Within r2SCAN meta-GGA, Zn₄Pt₃PdSr₂ (P4̄m2, No. 115) is found to have a calculated band gap of 0.00 eV. InAgTeS (Cc, No. 9) was studied in HSE06 hybrid DFT, where its calculated band gap equals 1.15 eV. PdGeTeS₂ (C2/m, No. 12) was studied in HSE06 hybrid DFT, where its calculated band gap equals 1.70 eV. ZrSiSb₂ (Pm, No. 6) was studied in HSE06 hybrid DFT, where its calculated band gap equals 0.00 eV. ZrSc₂Sb₃ (I4/mmm, No. 139) was studied in r²SCAN+rVV10, where its calculated band gap equals 0.00 eV. Rb2ZnCo3F12 (P-1) was studied in HSE06 hybrid DFT, where its calculated band gap equals 1.57 eV. C10H12BN3O2 (Pc) was studied in HSE06 hybrid DFT, where its calculated band gap equals 3.97 eV. Within HSE06 hybrid DFT, Ir₃Sc₁₂Br₁₆ (P1̄, No. 2) is found to have a calculated band gap of 0.21 eV. Within HSE06 hybrid DFT, Na2TlNpBr8 (P2/m) is found to have a calculated band gap of 0.50 eV. Within HSE06 hybrid DFT, GaGeSb (P-3m1) is found to have a calculated band gap of 0.00 eV. Co₂AgCsCl₈ (P1, No. 1) was studied in r²SCAN+U+rVV10, where its calculated band gap equals 0.53 eV. Within HSE06 hybrid DFT, CuTl₂Cl₃F (Cmmm, No. 65) is found to have a calculated band gap of 2.50 eV.